First-principles data

At the HSE06 ΔSCF on r2SCAN geometries level, a barium dopant on a hafnium site neighboring interstitial fluorine in baddeleyite-type HfO$_{2}$ (charge -1, on the O site with 3 Hf at 2.04 to 2.14 Å, atom: Ba with 7 O at 2.41 to 2.70 Å and 1 F at 2.42 Å, part of the defect) (remark: such values missed their lab check, which had only other elements) shows a Ba 3d core-level binding energy shift relative to substitutional Ba on the Hf site in charge state -2 of 0.48 eV.